DFT results

| compound | case | method | remark | log10 of the rate constant of crossing the barrier in s⁻¹ (from the adsorbed state, 400 °C) |
|---|---|---|---|---|
| hydroxylated α-cristobalite SiO2(101) (single silanols, 4.9 OH/nm²) | reaction Mg-O-H* + GaMe3 → Mg-O-GaMe2* + CH4 (next cycle's ligand exchange; following O-H* + MgCp2 → O-Mg(C5H5)* + CpH and then O-Mg(C5H5)* + H2O → O-Mg(OH)* + CpH; the grafted Mg is bonded to two O and one OH of the surface), 1.63 nm² cell | transition-state theory on RPBE//r²SCAN+rVV10 | r2SCAN+rVV10 missed its lab check on barriers; a higher saddle may lie on the way; the starting surface has a lower form | 3.3 |